First-principles data

* orthorhombic ordered Mg0.75Cd0.25O [#47]: DFT-r2SCAN calculated E_gap 2.53 eV
* tetragonal B2NP [#115], at a pressure of 2 GPa: PET-OMAD-S (machine-learned potential) (remark: without LO-TO splitting) highest-frequency Γ mode without LO–TO splitting 913 cm-1
* orthorhombic ordered PbGe0.25Sn0.75 [#35], +2.4% axial strain in the [001] direction: DFT-PBEsol V/N 36.6 A^3/atom
* MnGaP2O8 [C2]: PBEsol+DMFT max. long-lived d moment (PM state) 3.893 μ_B, max. d-shell μ_inst 3.966 μ_B
* monoclinic InAlGa2As3Sb [#8]: PET-OMat-S (machine-learned potential) (remark: without LO-TO splitting) highest-frequency Γ mode without LO–TO splitting 336 cm-1
* tetragonal Na2Te [#129]: DD-r²SCANH calculated minimum vertical band gap 3.220 eV
* tetragonal PbPtCd2Sr [#107]: MACE-MPA-0 (machine-learned potential) Hill-averaged shear modulus GH 14.51 GPa, E_Hill 38.95 GPa, C11 48.06 GPa, C12 36.53 GPa, C13 35.07 GPa, C33 63.31 GPa
* orthorhombic Zn4HgS3Te2 [#44]: DFT-r2SCAN conduction-band effective mass 0.12 m0
* orthorhombic CdLa2Si2 [#71]: DFT-r2SCAN density of states within about 0.2 eV of the Fermi energy 0.849 states/eV per atom, orientationally averaged unscreened plasma frequency 3.191 eV, direction-averaged ρλ 17.02 10⁻¹⁶ Ω m²
* MnRh2Al3 [P4/mmm]: DFT-PBEsol ΔHf -0.80 eV/atom
* Sc2ZrZnCu2Al3 [Amm2]: DFT-r2SCAN theoretical density 4.961 g cm⁻³, average nearest-neighbor distance ⟨dNN⟩ 2.622 Å, unit-cell parameter a 3.958 Å, b lattice parameter 11.60 Å, c lattice constant 6.627 Å, mean bond length between the Zn site and its 9 nearest neighbours 2.663 Å
* tetragonal Pt3La2Ca [#123]: mBEEF density of states within about 0.4 eV of the Fermi energy 0.486 states/eV per atom
* Ni3In2Bi [P-6m2]: DFT-r2SCAN (remark: without LO-TO splitting) highest-frequency Γ mode without LO–TO splitting 224 cm-1
* cubic GaCuHf2 [#225]: vdW-DF3-opt2 (remark: doubtful) mean Fermi velocity ⟨vF⟩ 2.981 10⁵ m/s
* Pb4CdTeSe4 [I4/m]: DFT-r2SCAN (remark: without LO-TO splitting) highest-frequency Γ mode without LO–TO splitting 134 cm-1
* trigonal Al2InNAs2 [#156], -1.5% biaxial strain parallel to (0001): DFT-r2SCAN V/N 19.7 A^3/atom
* MgAg2SnSe4 [I-42m]: AM05 (remark: doubtful: it includes the strain energy of another functional's geometry) ΔHf -0.45 eV/atom
* tetragonal Pd2InAu2Sb [#115]: PET-OMAD-S (machine-learned potential) ΔHf -0.13 eV/atom
* wurtzite CdSe, +1.12% shear deformation between [1-100] and [0001]: DFT (LDA) calculated minimum vertical band gap 0.323 eV; vs measured: unstrained CdSe (α, P63mc): band gap 1.74 eV (298 K)
* tetragonal GaAgMg2Te4 [#121], +4.5% strain along [001], no Poisson relaxation: DFT-r2SCAN lowest q = 0 optical phonon frequency ν_opt (minus sign if imaginary) 44.28 cm-1
* tetragonal Ag4Ta3Sc [#107]: r²SCAN+SOC ΔHf 0.17 eV/atom
* tetragonal YLa2MgN [#123]: DFT-HSE06 ΔHf -0.24 eV/atom
* hexagonal Al2Y [#191], under biaxial strain of +2% in the (0001) plane, other dimensions fixed: DFT-HSE06 (remark: without LO-TO splitting) highest-frequency Γ mode without LO–TO splitting 333 cm-1
* hexagonal-diamond Ge, -1.5% axial strain in the [1-100] direction: PET-MAD-S 1.6 (machine-learned potential) E_strain 1.730 meV atom⁻¹, tension-positive uniaxial stress -1.582 GPa